Computed values

Compound, System, Method, Remark, Adsorption energy relative to that on the clean surface (positive = destabilized) [eV]
atomic H adsorbed on Ru(0001) precovered with 2.5 chd per nm², "1.59 nm² cell, chd: 1,3-cyclohexadiene", optB88-vdW//rev-vdW-DF2, the same calculation in rev-vdW-DF2 missed its lab check on clean surfaces; the clean surface's cell may differ in width, 0.11